Simulation summary

[PBE0-D3(BJ) on r2SCAN+rVV10 geometries] borosilicate glass with four B to 15 Si (modelled as Si30B8O72), reaction Si-O + HCl → Si-Cl + H-O of one molecule with one Si-O bond, lowest found in a search over such bonds (remark: barely checked against measurements; the glass is a bond-switching model; probably about 0.2 eV too low, to judge by coupled cluster on molecules): reaction barrier measured from the free molecule and the empty glass = 0.78 eV
[HSE06-D3(BJ)//r2SCAN+rVV10] α-quartz SiO2(10-10) with 7.6 vicinal silanols per nm², etch step (*O)2SiF2 + HF(g) + NH3(g) → (*O)SiF3 + *OH + NH3(g) (HF breaking the Si-O back bond, with NH3 as the proton's relay; once the site has reacted with 1 HF), 1.31 nm² cell (remark: r2SCAN+rVV10 missed its lab check on barriers; a lower path may exist): barrier height relative to the separated reactants = -0.47 eV, reverse activation barrier measured from an intermediate state = 0.10 eV
[r2SCAN on r2SCAN+rVV10 geometries] amorphous carbon-doped silicon oxide (SiCOH) with a methyl/Si molar ratio of unity (represented by Si22C22O33H66), reaction Si-CH3 + H2S → Si-SH + CH4 of one molecule with one Si-CH3 bond, lowest of all such bonds tested (remark: barely checked against measurements; the glass is a bond-switching model; probably about 0.2 eV too low, to judge by coupled cluster on molecules): reaction barrier measured from the free molecule and the empty glass = 2.12 eV
[PBE0-D3(BJ) on r2SCAN+rVV10 geometries] amorphous La2Si2O7, reaction Si-O + NH3 → Si-NH2 + H-O of one molecule with one Si-O bond, at one 1.62 Å bond picked for a low transition state, with the attacked Si bonded to 4 O, and the leaving O to 1 Si and 2 La at angles of 85° and 125° to the bond (remark: barely checked against measurements; a learned potential made the glass; other bonds change too; probably about 0.2 eV too low, to judge by coupled cluster on molecules; the search is unsure in glasses with a metal; the highest of 3 saddles; a higher saddle may lie on the way): reaction barrier measured from the free molecule and the empty glass = 0.47 eV